DFT results

With HSE, we obtain for the Ge–N complex (Ge_{C}–N_{C}) in diamond (carbon) (charge 0, spin 1/2, about Cs symmetry, nucleus: C with 4 C at 1.49 to 1.55 Å, 1.49 Å from the atom with the most spin, mean of 2 alike) a smallest-magnitude principal component of the carbon-13 HFC tensor of -24.6 MHz, an intermediate-magnitude principal value of the ¹³C hyperfine tensor of -27.1 MHz, a largest-magnitude principal component of the carbon-13 HFC tensor of -28.1 MHz and a core spin-polarisation contribution to the ¹³C Fermi contact term of 3.24 MHz.

Calculations on a Co-for-Si substitution (Co_{Si}) in zinc-blende carborundum (3C polytype, charge 0, spin 1/2, about Cs symmetry, nucleus: C with 3 Si at 1.87 to 1.90 Å and 1 Co at 1.93 Å, 1.93 Å from the atom with the most spin, mean of 2 alike) with HSE yield a smallest-magnitude principal component of the carbon-13 HFC tensor of -23.9 MHz, an intermediate-magnitude principal value of the ¹³C hyperfine tensor of -31.6 MHz, a largest-magnitude principal component of the carbon-13 HFC tensor of -73.4 MHz and a core spin-polarisation contribution to the ¹³C Fermi contact term of 19.4 MHz.